[PW6B95-D3(BJ)//ωB97X-D3(BJ)] reactant complex of the gas-phase reaction Si(CH3)3(NHSi(CH3)3) + Si(OH)(OSiH3)3 → Si(CH3)3(OSi(OSiH3)3) + Si(CH3)3(NH2), singlet; second reactant: a molecular model of a lone silanol; surface modeled: silica (remark: not checked against measurements): enthalpy relative to the separated reactants at 298 K = -42.6 kJ/mol
[ωB97M-V//ωB97X-D3(BJ)] an intermediate of the gas-phase ligand exchange Pt(CH3)3Cp + AlH3 → PtH(CH3)2Cp + AlH2(CH3), singlet, with both the old and the new bonds (remark: not checked against measurements): enthalpy relative to the separated reactants at 298 K = -18.9 kJ/mol
[PBE0-D3(BJ)//ωB97X-D3(BJ)] product complex of the gas-phase ligand exchange Ni(acac)2 + AlCl3 → Ni(acac)Cl + Al(acac)Cl2, triplet; acac: acetylacetonate (remark: not checked against measurements; a ground state's spin is unsure): enthalpy relative to the separated reactants at 298 K = -191.7 kJ/mol
[ωB97M-V//ωB97X-D3(BJ)] reactant complex of the gas-phase ligand exchange Cu(hfac)(vtms) + AlH3 → CuH(vtms) + AlH2(hfac), singlet; hfac: hexafluoroacetylacetonate, vtms: vinyltrimethylsilane, SiC5H12 (remark: not checked against measurements): enthalpy relative to the separated reactants at 298 K = -71.5 kJ/mol
[ωB97M-V//ωB97X-D3(BJ)] product complex of the gas-phase silylation Al(N(CH3)2)3 + SiH4 → Al(N(CH3)2)2(SiH3) + HN(CH3)2, singlet spin state (remark: not checked against measurements): enthalpy relative to the separated reactants at 298 K = -26.7 kJ/mol
[PBE0-D3(BJ)//ωB97X-D3(BJ)] product complex for the gas-phase abstraction reaction AlH(CH3)2 + NH2 → Al(CH3)2 + NH3, multiplicity = 2 (remark: not checked against measurements): enthalpy relative to the separated reactants at 298 K = -185.9 kJ/mol
[ωB97M-V//ωB97X-D3(BJ)] pre-reaction complex for the gas-phase abstraction reaction CrO2Cl2 + H → CrO2Cl + HCl, multiplicity = 2 (remark: not checked against measurements): enthalpy relative to the separated reactants at 298 K = 1.0 kJ/mol
[ωB97M-V//ωB97X-D3(BJ)] product complex of the gas-phase abstraction NbH3Cp2 + OH → NbH2Cp2 + H2O, multiplicity = 2 (remark: not checked against measurements): enthalpy relative to the separated reactants at 298 K = -264.1 kJ/mol
[PBE0-D3(BJ)//ωB97X-D3(BJ)] the product complex of the gas-phase reaction Hf(CH3)2Cp2 + HOSiH2OSiH2OH → Hf(OSiH2OSiH2OH)(CH3)2Cp + CpH, singlet; second reactant: a molecular model of a pair of neighbouring silanols; surface modeled: silica (remark: not checked against measurements): enthalpy relative to the separated reactants at 298 K = -45.7 kJ/mol
[PW6B95-D3(BJ)//ωB97X-D3(BJ)] product complex of the gas-phase silylation Cu(Me-amd) + SiH4 → Cu(SiH3) + HMe-amd, singlet; HMe-amd: N,N'-dimethylacetamidine, Me-amd: N,N'-dimethylacetamidinate (remark: not checked against measurements): enthalpy relative to the separated reactants at 298 K = -151.3 kJ/mol
[ωB97M-V//ωB97X-D3(BJ)] the reactant complex of the gas-phase reaction Hf(CH3)2Cp2 + Si(O)(OSiH3)2 → Hf(OSi(OSiH3)2(cyclo[CHCHCHCHCH]))(CH3)2Cp, singlet; second reactant: a molecular model of a silanone, which is an Si=O; surface modeled: silica (remark: not checked against measurements): enthalpy relative to the separated reactants at 298 K = -45.6 kJ/mol
[PW6B95-D3(BJ)//ωB97X-D3(BJ)] reactant complex of the gas-phase reaction Hf(CH3O)(MeCp)2(CH3) + cyclo[OSiH2OSiH2] → Hf(OSiH2OSiH2OCH3)(MeCp)2(CH3), singlet; second reactant: a molecular model of a siloxane ring of two Si; surface modeled: silica (remark: not checked against measurements): enthalpy relative to the separated reactants at 298 K = -46.6 kJ/mol
[PW6B95-D3(BJ)//ωB97X-D3(BJ)] the reactant complex of the gas-phase reaction MoOF4 + Si(OSiH3)3 → MoOF3 + SiF(OSiH3)3, doublet; second reactant: a molecular model of an E′ centre, which is a threefold Si with an unpaired electron; surface modeled: silica (remark: not checked against measurements): enthalpy relative to the separated reactants at 298 K = -56.4 kJ/mol
[PW6B95-D3(BJ)//ωB97X-D3(BJ)] NbCl5···N2H4 precursor complex on the gas-phase protolysis pathway to Nb(NH2NH)Cl4 + HCl, singlet spin state (remark: not checked against measurements): enthalpy relative to the separated reactants at 298 K = -113.6 kJ/mol
[r2SCAN-D4//ωB97X-D3(BJ)] reactant complex of the gas-phase protolysis MoH2Cp2 + CH3OH → MoH(CH3O)Cp2 + H2, singlet spin state (remark: not checked against measurements): enthalpy relative to the separated reactants at 298 K = -29.2 kJ/mol
[ωB97M-V//ωB97X-D3(BJ)] the reactant complex of the gas-phase protolysis NiCl2 + CH3OH → Ni(CH3O)Cl + HCl, triplet (remark: not checked against measurements): enthalpy relative to the separated reactants at 298 K = -94.8 kJ/mol